At the ωB97M-V/C-PCM//B3LYP-D4 level, the aqueous oxidation of the Si-Ge bond of SiH2(OH)-GeH3 (a cluster model of SiGe) by H2SO5 (3 further explicit waters, etchant at 1 mol/L, its parts already together, multistep oxidation) (remark: this method missed its lab check; no saddle was found, so a constrained structure stands in for it) shows a Gibbs activation energy ΔG‡ of TS1 measured from the separate reactants (2 H transfers with formation of the Si-O bond, 25 °C) of 68.0 kJ mol⁻¹.

According to HSE06-D3(BJ)//r2SCAN+rVV10, the ligand transfer F* + TiCl4 → Cl* + TiFCl3, which hands Cl to a top Al atom (originally bonded to 3 O and 3 F; already with 2 Cl in place of as many F) on fluorinated α-Al2O3(0001), with 15.3 F per nm² (1.37 nm² cell) (remark: not checked against measurements; a surface atom is also pulled from its site) has an energy of the adsorbed product state with respect to the separated reactants of 0.88 eV.

According to DFT (LDA), wurtzite ZnO with Y on 8.33% of the cation sites and compensating vacancies on 4.17% of the cation sites (stress-free, one quasi-random Zn42Y4O48 cell, lowest unconstrained path found for polarization reversal in 48 formula units) (remark: not checked against measurements) has a barrier height for polarization switching of 59.2 meV per formula unit.

According to RPBE//r2SCAN+rVV10, the reaction Ru(EtCp)2 → C14H17Ru* + H* (dissociative adsorption) on bare Ir(111) (1.02 nm² cell) (remark: not checked against measurements) has an adsorption energy before reaction (negative if bound) of 0.67 eV.

According to transition-state theory on RPBE with PBEsol's prefactor, a single Co adatom at a close-packed step of V(110) (remark: the same calculation in r2SCAN+rVV10 missed its lab check on barriers; the adatom is metastable, as it's lower once it enters or rearranges the surface; the program warned about an electronic state; functionals disagree on its spin; the prefactor is assumed, and may be tenfold off) has a per-path rate constant for interlayer exchange down the step at 25 °C of 6.5e+06 s⁻¹, a per-path rate constant for interlayer exchange down the step at 100 °C of 8.5e+07 s⁻¹, a per-path rate constant for interlayer exchange down the step at 250 °C of 1.6e+09 s⁻¹ and a per-path rate constant for interlayer exchange down the step at 400 °C of 8e+09 s⁻¹.

According to PBE0-D4//rev-vdW-DF2, solid Fe(C8H12ISi)2 (C8H12ISi has SMILES C[Si](C)(C)[c-]1ccc(I)c1) (molecular crystal, space group P21/c, 4 formula units per primitive cell) (remark: the same calculation in rev-vdW-DF2 missed its lab check on differences between like compounds) has an electronic energy change on sublimation (no vibrational terms) of 117.8 kJ mol⁻¹, a ΔH_subl at 298 K (est., static energy less 2RT) of 112.8 kJ mol⁻¹ and a change in D4 dispersion energy on sublimation (static, gas minus crystal) of 134.1 kJ mol⁻¹.

At the DFT-r2SCAN level, Mn-doped SiGe (F-43m, 3.7×10²⁰ cm⁻³, 1.56% of Ge sites substituted) (ordered alloy, periodic array of neutral dopants, at the undoped r2SCAN lattice, no spin-orbit coupling) (remark: not checked against measurements; its carriers are neither clearly free nor bound) shows an E_C(doped) − E_C(undoped) with the host cores aligned of 0.010 eV, a band-unfolding weight of the CBM state of 89 %, a Mn contribution to the conduction band minimum of 10 % and a conduction band edge spin splitting (minority minus majority) of -0.079 eV.

At the harmonic transition-state theory on optB88-vdW//rev-vdW-DF2 level, the reaction SiH3CH3* → CH3* + SiH3* on Ni/Si-terminated NiSi(111) precovered with 1.9 (Cp) per nm² (1.54 nm² cell) (remark: the same calculation in rev-vdW-DF2 missed its lab check on clean surfaces' barriers; only an estimate, as no saddle converged) shows a log10 of the reverse rate constant in s⁻¹ at 300 °C, per site at unit coverages of -8.9 and a log10 of the reactive sticking coefficient at 300 °C, neglecting site blocking by the layer of -9.5.